First-principles data

Bi(CH3N5)2(OH)2(H2O)⁺ (aq), roughly square pyramidal, singlet, ligand bound by 2 ring N, protonated at ring N ×2; ligand, in any protonation state: 5-aminotetrazolate / ωB97M-V/SMD//B3LYP-D4 with no outer waters / Bi IAO atomic charge 1.70 e / mean intrinsic atomic orbital charge per 5-aminotetrazolate ligand 0.16 e / mean IAO fragment charge per hydroxido ligand -0.53 e / IAO charge on the water ligand 0.04 e / charge of the most positive hydrogen atom in the intrinsic atomic orbital basis 0.418 e